1. diamond cubic silicon (space group Fd-3m), zinc–bismuth defect pair (Zn_{Si}–Bi_{Si}), net charge 0, electron spin 1/2, roughly Cs local symmetry: r²SCAN on HSE06 geometries (remark: probably depends on the cell's size) spin population summed over all Bi atoms 0.01 electrons, spin population summed over all Si atoms 0.90 electrons, spin population summed over all Zn atoms 0.09 electrons
2. diamond-cubic germanium (space group Fd-3m), carbon–bismuth defect pair (C_{Ge}–Bi_{Ge}), approximately trigonal (C_3v) centre, charge q = 0, spin state S = 1/2, lattice constants from experiment: HSE06 spin population summed over all Bi atoms 0.06 electrons, spin population summed over all C atoms 0.37 electrons, spin population summed over all Ge atoms 0.57 electrons